Simulation summary

With RPBE, we obtain for diffusion of thorium in bulk iridium (remark: the same calculation in r2SCAN missed its lab check) an Em of the Th–vacancy complex on Ir sites of 2.35 eV.